Calculated properties

We ran PBEsol on HSE06 geometries on a lanthanum–titanium defect pair (LaZr–TiHf) in HfZrO₄ (Pc) (polar orthorhombic phase, Hf and Zr in alternate (001) planes, charge 0, spin 1/2, about C1 symmetry, nucleus: Zr with 7 O at 2.03 to 2.29 Å, 2.17 Å from the atom with the most spin) (remark: a lower, rearranged state exists; the isotropic part lacks core polarization) and found that its ⁹¹Zr anisotropic hyperfine coupling constant b (A∥ = a + 2b) is -0.48 MHz. When a lanthanum–nitrogen defect pair (LaZr–NO) in monoclinic ZrO₂ (P2₁/c) (charge -1, spin 1/2, on the O site with 4 Zr at a mean 2.21 Å, about C1 symmetry, nucleus: Zr with 6 O at 2.05 to 2.36 Å and 1 N at 2.19 Å, 2.19 Å from the atom with the most spin) is calculated with PBEsol on HSE06 geometries (remark: this charge is never the stable one; the isotropic part lacks core polarization), the ⁹¹Zr anisotropic hyperfine coupling constant b (A∥ = a + 2b) is -0.95 MHz. We ran HSE06 on a fluorine–hydrogen defect pair (F_O–Hᵢ) in zircon (ZrSiO₄) (charge -1, spin 1/2, about C1 symmetry, nucleus: Zr with 7 O at 2.19 to 2.35 Å and 1 F at 2.30 Å, with the most spin) (remark: hardly checked against measurements for such a metal; the orbital term is left out, and may be large; the isotropic part lacks core polarization) and found that its ⁹¹Zr anisotropic hyperfine coupling constant b (A∥ = a + 2b) is 24.0 MHz. We ran PBEsol on HSE06 geometries on S on N's site next to Zr on Al's site in wurtzite AlN (P63mc) (charge -1, spin 1/2, about C1 symmetry, nucleus: Zr with 4 N at 2.13 to 2.50 Å and 1 S at 2.42 Å, part of the defect and with the most spin) (remark: hardly checked against measurements for such a metal; the ground state is unsure; the orbital term is left out, and may be large; the isotropic part lacks core polarization) and found that its ⁹¹Zr anisotropic hyperfine coupling constant b (A∥ = a + 2b) is 11.6 MHz.